Calculated properties

CoNbSi in P-62m by LDA (remark: doubtful: it includes the strain energy of another functional's geometry) → formation energy per atom -0.72 eV/atom
W3GeSi5 in Fmm2, -2% axial strain in the [001] direction by WC → strain energy Es 8.407 meV per atom, σ (uniaxial, tension positive) -10.39 GPa